Computed values

Within PET-OMAD-S+D3(BJ) (machine-learned potential), monoclinic ordered Mg0.5Cd0.5ClBr (Cm) is found to have a lowest ω$_{opt}$(Γ) (< 0 if imaginary) of 63.87 cm^-1.
LaMnAs (P4/nmm) was studied in DFT-PBEsol, where its lowest ω$_{opt}$(Γ) (< 0 if imaginary) equals 89.47 cm^-1.
Within MACE-MPA-0 (machine-learned potential), Zr2OsCu (P4/mmm) is found to have a lowest ω$_{opt}$(Γ) (< 0 if imaginary) of 91.96 cm^-1.
Within DFT-PBEsol, rhombohedral Al$_2$PAs (R3m) is found to have a lowest ω$_{opt}$(Γ) (< 0 if imaginary) of 85.09 cm^-1.
Within PET-OMat-S (machine-learned potential), orthorhombic PtPdSi$_2$ (platinum palladium silicide) (Pmn2$_1$) is found to have a lowest ω$_{opt}$(Γ) (< 0 if imaginary) of 45.06 cm^-1.
PtPdTe4 (P21/c) was studied in PET-MAD-S 1.6 (machine-learned potential), where its lowest ω$_{opt}$(Γ) (< 0 if imaginary) equals 41.58 cm^-1.
orthorhombic PdAuSn$_8$ intermetallic (C222) was studied in PET-OMat-S (machine-learned potential), where its lowest ω$_{opt}$(Γ) (< 0 if imaginary) equals 34.44 cm^-1.
Within MACE-MPA-0+D3(BJ) (machine-learned potential), monoclinic ZrSnS$_4$ (zirconium tin sulfide) (P2/m) is found to have a lowest ω$_{opt}$(Γ) (< 0 if imaginary) of 61.34 cm^-1.